First-principles data

non-crystalline Al$_3$O$_3$N, reaction Al-O + NH3 → Al-NH2 + H-O of one molecule with one Al-O bond, at one 1.98 Å bond picked for a low transition state, with the attacked Al bonded to 4 O and 1 N, and the leaving O to 3 Al at angles of 89° and 138° to the bond, with the molecule beside it, before it reacts by r2SCAN+rVV10 (remark: a learned potential made the glass; other bonds change too) => distance of the departing oxygen atom from the attacked aluminum atom 2.05 Å, distance between the attacked Al and the N of the molecule 2.85 Å, separation of the migrating hydrogen from the molecule-derived nitrogen 1.02 Å, separation between the departing oxygen and the hydrogen being transferred 2.21 Å